First-principles data

Zr3Ni4Ge4 in Immm by SevenNet-l3i5 (machine-learned potential) -> shear modulus (Hill average) 60.72 GPa, Young's modulus (Hill average) 161.4 GPa, Poisson's ratio (Hill average) 0.329, longitudinal speed of sound in a polycrystal 5.492 km/s, transverse speed of sound in a polycrystal 2.772 km/s, elastic Debye temperature 373.0 K
ordered GaP0.25As0.75 in Amm2 by GFN1-xTB (tight binding) -> shear modulus (Hill average) 30.65 GPa, Young's modulus (Hill average) 78.56 GPa, Poisson's ratio (Hill average) 0.282, Vickers hardness (empirical estimate) 4.627 GPa, longitudinal speed of sound in a polycrystal 4.633 km/s, transverse speed of sound in a polycrystal 2.553 km/s
Nb2Co2GeGa in Pmc2_1 by MACE-MPA-0 (machine-learned potential) -> shear modulus (Hill average) 57.27 GPa, Young's modulus (Hill average) 155.6 GPa, Poisson's ratio (Hill average) 0.358, longitudinal speed of sound in a polycrystal 5.486 km/s, transverse speed of sound in a polycrystal 2.579 km/s, elastic Debye temperature 355.8 K
Mn7InN2 in P4/mmm by MACE-MPA-0 (machine-learned potential) -> shear modulus (Hill average) 78.74 GPa, Young's modulus (Hill average) 197.5 GPa, elastic constant C11 230.4 GPa, elastic constant C12 80.14 GPa, elastic constant C13 85.11 GPa, elastic constant C33 242.8 GPa
Hf3Pd2Ni2P4 in Pm by MACE-MPA-0 (machine-learned potential) -> shear modulus (Hill average) 62.17 GPa, Young's modulus (Hill average) 162.3 GPa, Poisson's ratio (Hill average) 0.305, longitudinal speed of sound in a polycrystal 4.806 km/s, transverse speed of sound in a polycrystal 2.545 km/s, elastic Debye temperature 339.2 K
MnCo4Al5 in P4/mmm by PET-OMat-S (machine-learned potential) -> shear modulus (Hill average) 94.93 GPa, Young's modulus (Hill average) 238.8 GPa, elastic constant C11 271.6 GPa, elastic constant C12 115.0 GPa, elastic constant C13 130.8 GPa, elastic constant C33 196.8 GPa
CaTaNO2 in P4mm by DFT (PBEsol) -> shear modulus (Hill average) 58.26 GPa, Young's modulus (Hill average) 151.2 GPa, elastic constant C11 323.1 GPa, elastic constant C12 75.61 GPa, elastic constant C13 109.2 GPa
Li3YAs2 in P-3m1 by DFT (PBEsol) -> shear modulus (Hill average) 49.04 GPa, Young's modulus (Hill average) 114.8 GPa, elastic constant C11 132.3 GPa, elastic constant C12 23.49 GPa, elastic constant C13 22.79 GPa, elastic constant C33 120.8 GPa